Calculated properties

At the r2SCAN meta-GGA level, cubic O7SnV2 (space group Pa-3) (remark: has imaginary modes) shows a minimum phonon frequency (negative if imaginary) of -32 cm⁻¹ and a maximum phonon wavenumber of 1056 cm⁻¹.
According to r2SCAN meta-GGA, rhombohedral Ag4MgO6 (space group R-3m) (remark: has imaginary modes) has a minimum phonon frequency (negative if imaginary) of -22 cm⁻¹.